DFT results

surface reaction Co(CH2CHCH2)(CO)3* → Co(CH2CHCH)(CO)3* + H* on silicon-terminated CoSi2(111) precovered with 6.1 CH2CHCH2/nm², slab area 1.49 × 10⁻¹⁴ cm² per cell | harmonic transition-state theory on optB88-vdW//rev-vdW-DF2 (remark: the same calculation in rev-vdW-DF2 missed its lab check on clean surfaces' barriers; the surface itself rearranges; may be too fast, as any rise to the separated fragments isn't counted) | log10 of the forward rate constant in s⁻¹ (200 °C) -10.7 | log10 of the forward rate constant in s⁻¹ (300 °C) -6.8 | log10 of the forward rate constant in s⁻¹ (400 °C) -4.0 | log10 of the reaction probability per collision from the gas (300 °C, if the layer doesn't block it) -18.9